otherwise clean Si(001)-2×1, with its top layer of Ge, band of the twist of SiH2 bonded to two Ge (one mode per cell) at the reacting site before the step SiH2* → SiH* + H* (bridging neighbouring atoms of two dimers in one row (Ge and Ge)), 2.4 nm² cell by DFT-PBEsol (remark: not checked against measurements) => infrared intensity (per cell, field normal to the surface) 0.0 km/mol
a-SiO₂ (4.1 OH/nm²), band of the antisymmetric deformation of CH3 bonded to N (2 modes per cell) at the reacting site after the step O-H* + (O)2Hf(NEtMe)2* → (O)3Hf(NEtMe)* + HNEtMe (earlier: Hf(NEtMe)4 binds at O-H and loses NEtMe as HNEtMe, then the grafted group loses NEtMe as HNEtMe to another O-H), A_cell = 1.5 nm² by r²SCAN+rVV10 (remark: not checked against measurements; one small patch, and a learned potential made the glass; the product may have lower forms) => infrared intensity (per cell, field normal to the surface) 2.2 km/mol
β-Si₃N₄(0001) with surface densities of 6.0 nm⁻² for NH₂ and 6.0 nm⁻² for NH, band of the bend of NH bonded to two Si (one mode per cell) at the reacting site after the step N-H* + SiPh(OMe)3 → N-SiPh(OMe)2* + MeOH, A_cell = 1.5 nm² by DFT-PBEsol (remark: not checked against measurements; the product may have lower forms; rough, from few k-points) => infrared intensity (per cell, summed over both in-plane directions) 63 km/mol